DFT-HSE06 gives Sc6WO12 (R-3, No. 148) (+3.6% shear deformation between [1-100] and [0001]) a calculated E_gap of 4.74 eV.
HISS+SOC predicts that niobium diphosphide (NbP2) (C2/m, No. 12) ([010] axis strained uniaxially by +1.2%) has a V/N of 15.8 Å^3/atom.
MACE-MPA-0 (machine-learned potential) predicts that Sr2Bi2O7 (Imma, No. 74) (+1% equibiaxial strain in (010)) has a V/N of 16.0 Å^3/atom.
WC gives KInS (P21/m, No. 11) (+1% equibiaxial strain in (001)) a calculated E_gap of 0.85 eV.
DFT-r2SCAN predicts that MnFe2Pb3 (Cmmm, No. 65) has a mass density of 10.24 g cm⁻³, an average nearest-neighbor distance of 2.794 Å, a unit-cell edge length a of 5.513 Å, a b lattice parameter of 9.728 Å, a cell parameter along the c axis of 4.768 Å and an average Pb-site bond length (6 nearest neighbors) of 2.844 Å.
B1WC gives Ba2SrCaC4O12 (Pm, No. 6) (remark: doubtful: it includes the strain energy of another functional's geometry) an alloy formation enthalpy from the P21/m parent compounds BaCaC2O6 and BaSrC2O6 of 3.245 meV/atom.
DFT (LDA) predicts that L12 MnNi3 (Pm-3m) has a lowest Γ-point phonon frequency excluding acoustic modes (imaginary reported as negative) of 224.5 1/cm.
DFT-HSE06 gives SnSiC (P-3m1, No. 164) ([1-100] axis strained uniaxially by +3%) a V/N of 18.0 Å^3/atom.
DFT-HSE06 gives HfZrSi (P63/mmc, No. 194) a calculated E_gap of 0.00 eV.
DFT-HSE06 gives Ca3PIBr2 (P4/mmm) (remark: without LO-TO splitting) an ω_max(Γ) of 237 1/cm.
DFT-HSE06 gives NaLi2O3 (R32, No. 155) an orientationally averaged effective hole mass (harmonic average) of 2.286 mₑ.
DFT (LDA) predicts that BiTeF (P3m1, No. 156) (+1.6% [11-20] uniaxial strain, lateral dimensions fixed) (remark: doubtful: it relaxed to a cell whose proportions differ from the given one's by over 8%) has an energy difference ΔE with respect to the unstrained lattice of 1.879 meV/atom and a stress along the uniaxial loading direction (positive for tension) of 1.759 GPa.